## In2GaP3 (I-4m2), -3% biaxial strain in the (110) plane, other dimensions held
PET-MAD-S 1.6 (machine-learned potential) results
strain-induced change in total energy: 21.93 meV/atom
mean biaxial stress (tension positive): -5.298 GPa

## Na2TaNbO6 (P4/mmm, no. 123), (001)-plane biaxial strain: -2%
PET-OMat-S (machine-learned potential) results
strain-induced change in total energy: 15.60 meV/atom
mean biaxial stress (tension positive): -10.29 GPa

## PtNiGeSi (Pmn21), -3% uniaxial strain along [010]
PET-OMat-S (machine-learned potential) results
strain-induced change in total energy: 3.235 meV/atom
uniaxial tensile stress (negative in compression): -2.286 GPa

## CsGaTe2 (C2/c), -2% biaxial strain in the (010) plane
PET-MAD-S 1.6 (machine-learned potential) results
strain-induced change in total energy: 3.303 meV/atom
mean biaxial stress (tension positive): -0.685 GPa

## Ba2LaNbO6 (C2/m, no. 12), biaxially strained by +1.5% in the (010) plane, cell otherwise fixed
r²SCAN results
strain-induced change in total energy: 6.175 meV/atom
mean biaxial stress (tension positive): 4.271 GPa

## LaPt5 (P6/mmm, no. 191), uniaxial [1-100] strain of -1.6%
optB88-vdW results
strain-induced change in total energy: 2.863 meV/atom
uniaxial tensile stress (negative in compression): -3.078 GPa

## ordered In0.5Ga0.5N (P3m1, no. 156), biaxially strained by +1.5% in the (10-10) plane, cell otherwise fixed
GFN1-xTB (tight binding) results
strain-induced change in total energy: 4.174 meV/atom
mean biaxial stress (tension positive): 2.909 GPa

## ordered Ge0.25Si0.75 (Imm2, no. 44), (010)-plane biaxial strain: +1.5%
r²SCAN results
strain-induced change in total energy: 6.330 meV/atom
mean biaxial stress (tension positive): 3.273 GPa

## Pb2Cd2SnTe5 (R3m, no. 160), (0001)-plane biaxial strain: -1.5%
PET-OMat-S (machine-learned potential) results
strain-induced change in total energy: 2.437 meV/atom
mean biaxial stress (tension positive): -0.840 GPa

## FePI (Pmn2_1, no. 31), uniaxial [010] strain of -1%
r²SCAN results
strain-induced change in total energy: 0.531 meV/atom
uniaxial tensile stress (negative in compression): -0.896 GPa

## ordered Si0.5Ge0.5 (Imm2, no. 44), (001)-plane biaxial strain: -1.5%
GGA-PBE results
strain-induced change in total energy: 4.759 meV/atom
mean biaxial stress (tension positive): -2.191 GPa

## TiTaSiGe (Pmm2, no. 25), (010)-plane biaxial strain: -1.6%
PET-OMAD-S (machine-learned potential) results
strain-induced change in total energy: 3.299 meV/atom
mean biaxial stress (tension positive): -2.225 GPa

## MoAsF (R3m, no. 160), uniaxial [1-100] strain of +1.5%
LDA results
strain-induced change in total energy: 2.066 meV/atom
uniaxial tensile stress (negative in compression): 2.862 GPa

## Sn3Se2Te (I4/mmm, no. 139), (100)-plane biaxial strain: +2%
PET-MAD-S 1.6 (machine-learned potential) results
strain-induced change in total energy: 5.658 meV/atom
mean biaxial stress (tension positive): 1.531 GPa

## W3MoSe8 (Imm2), +1% biaxial strain in the (001) plane, other dimensions held
CHGNet 0.3.0+D3(BJ) (machine-learned potential) results
strain-induced change in total energy: 1.530 meV/atom
mean biaxial stress (tension positive): 1.183 GPa

## BiTeCl (P63mc), +1.5% uniaxial strain along [0001], other dimensions held
MACE-MPA-0+D3(BJ) (machine-learned potential) results
strain-induced change in total energy: 0.679 meV/atom
uniaxial tensile stress (negative in compression): 0.429 GPa